DFT-r2SCAN predicts that Bi2ScSbS6 (P1) has a formation energy per atom of -0.81 eV per atom.
rVV10 predicts that ZnPbTe2 (P3m1) has a formation energy per atom of -0.23 eV per atom.